First-principles data

According to GGA-PBEsol, a zinc substitutional on copper (next to 8 Al and 2 Ru) in RuIrCu2Al8 (P422) (1 of 8 replaced) has a density of states within about 0.4 eV of the Fermi energy of 0.446 states/eV per atom.
According to optPBE-vdW, PuOsB4 (Cmmm) (remark: not the ground state) has a density of states within about 0.4 eV of the Fermi energy of 0.818 states/eV per atom, a spin polarization ratio near the Fermi energy of 69.85 % and a largest atomic spin magnetic moment of 4.539 μ_B.
According to r2SCAN+SOC, a titanium substitutional on scandium (8-fold site) in Sc5Si3 (P63/mcm) (1 of 30 replaced) has a density of states within about 0.4 eV of the Fermi energy of 0.632 states/eV per atom.
According to optB88-vdW, Sc3Rh2In4 (P-6) has a density of states within about 0.4 eV of the Fermi energy of 0.566 states/eV per atom.